Calculated properties

According to r2SCAN+rVV10 with HSE06 band edges, I-43d Sc4C3(100) on I4/mmm Ca2ZnN2(001) has a valence offset (film less substrate) of 1.37 eV and a conduction offset (film less substrate) of 0.745 eV.